First-principles data

PdGeSe (P213) | r2SCAN+rVV10 | theoretical minimum direct band gap: 0.54 eV
ZnCN2 (I-42d) | DFT-r2SCAN | aa component of the lattice thermal conductivity tensor at 300 K (BTE with r2SCAN force constants): 6.07 W/mK | r2SCAN lattice thermal conductivity κ_L in the b direction at 300 K from the phonon Boltzmann equation: 6.07 W/mK | phonon thermal conductivity along the c axis at 300 K from r2SCAN Boltzmann transport calculations: 7.37 W/mK | mean free path above which phonons carry half of the heat at 300 K (Boltzmann transport, r²SCAN): 48.2 nm | κ_L (avg., isotopically pure, 300 K, r2SCAN-BTE): 6.60 W/mK | 4ph scattering rate Γ_4ph normalised by the total rate for heat-carrying modes at 300 K (BTE with r2SCAN force constants): 30.2 %
CaIn2P2 (P63/mmc) | PBEsol, with the gap widened to HSE06's | high-frequency dielectric constant with the band gap corrected to the HSE06 value: 10.2 | static dielectric constant with the band gap corrected to the HSE06 value: 18.4
NaC10NF14 (P-1) | DFT-r2SCAN | modulus of rigidity (G): 4 GPa | modulus of elasticity: 9 GPa
GaFeMnO4 (Imma) | r2SCAN+U with the gap of HSE06, with independent particles | extinction coefficient κ of the film at a wavelength of 193 nm: 0.59 | refractive index n of the film at 193 nm: 2.30
CuBaO2 (Cmcm) | Boltzmann equation in r2SCAN+U (remark: without scattering by spins) | κ_L,max/κ_L,min (r2SCAN+U, 300 K): 1.92 | r2SCAN+U phonon thermal conductivity at 300 K in the direction of poorest heat conduction: 4.12 W/mK | Tr(κ_ph)/3 at 300 K from the phonon Boltzmann equation at the r2SCAN+U level: 5.62 W/mK
Al3AuNb2(21-30) surface (P63/mmc) | r2SCAN+rVV10 | surface energy per unit area: 2.2 J m⁻²
BeCu2SiTe4 (I-42m) | r2SCAN with independent particles and HSE06's gap, where absorption reaches 1 per μm (remark: by direct transitions alone, 0.33 eV above the indirect gap) | photon energy at which the absorption coefficient reaches 1 μm⁻¹: 1.16 eV